Simulation summary

GFN1-xTB (tight binding) gives monoclinic GeHfN₈Si₄ in Pm a bulk modulus B0 of 126 GPa.
LDA gives Cd4STe3 in Pmm2 a bulk modulus B0 of 50 GPa.
SevenNet-0 (machine-learned potential) gives monoclinic Cs₂H₂O₈SSe in Pc a bulk modulus B0 of 13 GPa.
EAM (force field) gives monoclinic Co₂FePd₅ in Pm a bulk modulus B0 of 194 GPa.
PET-OMat-S (machine-learned potential) predicts that monoclinic In₃P₂Sb in Pm has a bulk modulus B0 of 47 GPa.
MACE-MPA-0+D3(BJ) (machine-learned potential) gives monoclinic Al₂GaIn₂P₅ in Pm a bulk modulus B0 of 89 GPa.
GFN1-xTB (tight binding) predicts that Sn3Si4Ge7 in Cm has a bulk modulus B0 of 71 GPa.
PET-OMat-S (machine-learned potential) predicts that rhombohedral CGePb₂ in R3m has a bulk modulus B0 of 45 GPa.
SevenNet-0 (machine-learned potential) gives rhombohedral GaO₆Y₃ in R3 a bulk modulus B0 of 141 GPa.
r²SCAN gives BaPbO3 in Imma a bulk modulus B0 of 117 GPa.
PET-OMat-S (machine-learned potential) predicts that tetragonal AsBr₃CaSr₂ in P4/mmm has a bulk modulus B0 of 33 GPa.
PET-OMAD-S (machine-learned potential) gives AuCu2Sn in Ama2 a bulk modulus B0 of 108 GPa.
LDA gives cubic zirconia a bulk modulus B0 of 273 GPa. Experiment gives ZrO2 (cubic, Fm-3m) a bulk modulus of 239 GPa (film, nanostructure, nanocrystalline, 5-10 nm grains, stabilizer-free, derived from indentation, nanoindentation).
PET-MAD-S 1.6 (machine-learned potential) predicts that Ti2HfCN2 in P3m1 has a bulk modulus B0 of 245 GPa.
SevenNet-0+D3(BJ) (machine-learned potential) gives trigonal In₂SSe in P3̄m1 a bulk modulus B0 of 36 GPa.
SevenNet-l3i5+D3(BJ) (machine-learned potential) gives monoclinic Ge₂N₈Si₃Sn in Pm a bulk modulus B0 of 136 GPa.